With harmonic phonons (r2SCAN+U, with PBEsol+U's Born charges), we obtain for Ni₁₇O₃₂As₆ (P2/m) a r2SCAN+U frequency of the lowest zone-center optical mode (imaginary reported as negative) of 111 cm⁻¹, a centroid of the r2SCAN+U phonon DOS of 382 cm⁻¹, a vibrational zero-point energy at the r2SCAN+U level of 71.0 meV atom⁻¹, a highest lattice vibrational frequency from r2SCAN with a Hubbard U correction of 866 cm⁻¹, a r2SCAN+U rms vibrational amplitude of O per Cartesian direction at 0 K of 0.0524 Å and a r2SCAN+U mean force constant of O of 244 N/m.
Calculations on Zn₂BeSiAsPSe₂ (Pmm2) with HSE yield a calculated band gap of 1.4 eV.